First-principles data

L10 AuAg(110) surface, 10.3 Å thick film by DFT-PBE -> specific surface energy 0.9 J/m2
Fe7Co5Pt2 (Cmmm) by MACE-MPA-0 (machine-learned potential) -> highest zone-center phonon frequency of the computed cell 276.8 1/cm
Zr3Si3N8 (R-3m) by DFT-PBEsol -> hole eff. mass (directional harmonic avg.) 0.631 mₑ
GaAl3As3Bi(11-20) surface (R3m), 8.3 Å thick film by DFT-HSE06 -> theoretical band gap Eg 1.4 eV
H2MnO2, neutral Mn vacancy defect in a sheet, supercell size: 35 atoms by DFT-HSE06 (remark: not the ground state) -> ionisation energy 4.3 eV
AgCd2CCl (P4mm), P-for-C substitution, 1 of 8 replaced by DFT-PBE -> unit cell dimension a 4.689 Å, c lattice constant 4.488 Å, mean distance between the dopant and its 6 nearest neighbours 2.519 Å, relative change in volume per atom 3.657 %
wurtzite ZnO (P63mc), (10-10) surface, 8.5 Å film by HSE06@PBE -> E_vac − E_CBM 4.7 eV; vs expt.: electron affinity 4.6 eV (single crystal, (10-10) face, sputtered and annealed, extrapolated to time zero after annealing, ARUPS)
MgZn2Si3N6 (P31m) by r2SCAN+D3(BJ)-ATM -> electron effective mass m* 0.28 mₑ
ZnAl6 (R-3m), Ga substituting for Al (site 1 of 3), 1 in 24 by DFT-PBE -> ΔE_sub 0.1 eV
MgSnAs2 (R3m) by DFT-PBE -> mean atomic volume 29 Å³ per atom
TiSnO4 (I-4m2), (100) surface, 3.8 Å film by DFT (LDA) -> mean distance to the closest neighbouring atom 1.888 Å, z_max − z_min of the slab's atomic positions 3.010 Å, shortest interatomic distance 1.768 Å
ordered Cd0.2Hg0.2Zn0.6S (R3m) by DFT-r2SCAN -> unit cell dimension a 3.932 Å, c lattice constant 49.05 Å
ordered Sn0.5Si0.5O2 (P-42_1m) by HSE03 -> theoretical band gap Eg 3.7 eV
tetragonal BiOI (P4/nmm), sheet, 2 layers by PBE+D3(BJ) -> energy of cleavage 0.3 J/m2
GST124 (R3m), ultrathin sheet, 1 ML by optB88-vdW -> theoretical minimum vertical band gap 0.575 eV
CoCuAl2 (Pmn21) by EAM (force field) (remark: doubtful: it relaxed to a cell whose proportions differ from the given one's by over 8%) -> frequency of the lowest Γ-point optical mode (negative values denote imaginary frequencies) 95.98 1/cm
ferroelectric lithium niobate, neutral Li vacancy defect, 40-atom cell, μi = μi(pure element) by DFT-PBEsol -> energy of formation 5.2 eV
ordered In0.5Al1.5O3 (R3), Cd-for-In substitution, 1 of 4 replaced by DFT-PBEsol -> unit cell dimension a 4.970 Å, c lattice constant 13.34 Å, mean distance between the dopant and its 6 nearest neighbours 2.240 Å, relative change in volume per atom 0.323 %
AgCuSn (I4/mmm), (100) surface, 8.2 Å film by DFT-r2SCAN (remark: doubtful: it includes the strain energy of another functional's geometry) -> specific surface energy 0.8 J/m2
ordered ZnSn0.5Si0.5N2 (Pc) by DFT-PBE -> mean atomic volume 12 Å³ per atom
ordered Ge0.5Si0.5O2(010) surface (P2_1/c), 4.3 Å thick film by PBE+D3(BJ) -> ionisation energy 8.7 eV
Mg5Ge(10-10) surface (R32), 6.3 Å thick film by DFT-PBE -> work function φ 3.7 eV
NaCl-type cadmium sulfide(001) surface, 10.8 Å thick film by DFT-HSE06 -> theoretical minimum vertical band gap 2.630 eV; vs expt.: bulk CdS (P63mc): band gap 2.4 eV (bulk)
rhombohedral germanium telluride(11-20) surface, 6.3 Å thick film by DFT (LDA) (remark: doubtful: it includes the strain energy of another functional's geometry) -> specific surface energy 0.5 J/m2